| crystal | space group | method | a [Å] | c-axis length [Å] | density [g cm⁻³] | avg. NN distance r_NN [Å] |
|---|---|---|---|---|---|---|
| trigonal Lu2Ge2O5 | P-3m1, No. 164 | rVV10 | 3.433 | 12.82 | 7.302 | 2.292 |